How well do first-principles methods describe K3Cr(O2)4 (I-42m)?

Density. Calculations give 2.925 g/cm³ with PBEsol, 2.91 g/cm³ with r²SCAN+U, 2.92 g/cm³ with r2SCAN, 2.83 g/cm³ with HSE06 and 2.73 g/cm³ with PBE. Experiment gives 2.89 g/cm³ (tetragonal).